DFT results

ZrCu3S4 (P-43m) | HSE06 hybrid DFT (remark: doubtful: the average over energy may be far from the value at the Fermi level itself, and can even change the other way) | electronic DOS in a window of about ±0.2 eV centered on the Fermi energy 0.914 states/eV per atom
AlP (P42/mnm), +3% biaxial strain in the (100) plane, other dimensions held | DFT (PBEsol) | static k value 11; vs experiment: unstrained AlP (F-43m): static permittivity = 9.8 (300 K)